Simulation summary

Crystal	Symmetry	Case	Functional	Remark	Result
W4Mn(100) slab	I4/m, tetragonal	3.4 Å film	HISS	doubtful: it includes the strain energy of another functional's geometry	E_surf 3.28 J/m^2
BaBi5	Immm	(100) surface, 5.1 Å film	WC	doubtful	DOS near EF (about ±0.2 eV) 0.349 states/eV per atom